Simulation summary

MnSbO4 (I41/a) by HSE06+D3 => largest local moment 3.32 μ_B, saturation magnetization 0.71 T, min(E_non-FM) − E_FM -1 meV per magnetic atom
LaThTaO6 (Cmc21) by DFT-r2SCAN => E_form -3.73 eV per atom
Rb2GaH3 (P-3m1) by HSEsol => E_form -0.20 eV per atom
Sc2Ti2O5Se2 (I4/mmm) by DFT-r2SCAN => cell volume per atom 15.4 Å3/atom
cobalt iron titanium oxide (CoFe2TiO6) (R3), start: HSE06 by DFT (HSE06) => HSE06 band gap before the G0W0 quasiparticle correction 2.50 eV
Mg2Sn (I4/mmm) by DFT-PBE => magnetic moment per atom 0.00 μB/atom
sodium tungsten fluoride (NaWF6) (C2/m) by r2SCAN+U => calculated minimum direct band gap 2.06 eV
LuMn6Al6 intermetallic (Imm2) by DFT-r2SCAN => crystal density 5.56 g/cm3, formation energy with respect to competing phases 35 meV per atom, atomisation energy per atom 3.79 eV per atom, electronic DOS g(E_F) 0.47 per eV per atom